r²SCAN on HSE06 geometries gives a Zr substitutional on Hf paired with a Zr substitutional on Hf in o-hafnium dioxide in Pca21 (charge -1, spin 1/2, about C1 symmetry, nucleus: Zr with 7 O at 2.08 to 2.27 Å, part of the defect and with the most spin) (remark: the electron may be partly the host's own) a N↑ − N↓ in the atom's Voronoi cell of 0.299 electrons.